Task: estimate the r²SCAN result for V6Mo (R-3).
Answer: plasma frequency 5.72 eV, rms Fermi velocity 3.55 ×10⁵ m/s, resistivity times mean free path 6.04 ×10⁻¹⁶ Ω m², lowest plasma frequency 5.50 eV, highest plasma frequency 5.82 eV and resistivity times mean free path along best axis 5.99 ×10⁻¹⁶ Ω m²